slab of Si(100)-(2×1) with each dimer atom capped by one Cl and 5.1 caps per nm² subsequently exchanged for F, recoil ejection of SiF from the surface, individual trajectory after a 8.482 eV surface-normal kick toward the vacuum on SiF as a whole, linked to the slab by 3 Si–Si bonds, its Si located 1.93 Å below the uppermost atom, 1.18 nm² cell at 0 K / r²SCAN molecular dynamics / restoring force on SiF at 103.2 fs: 0.63 eV/Å / restoring force on SiF at 126.07 fs: 0.40 eV/Å / restoring force on SiF at 155.49 fs: 0.15 eV/Å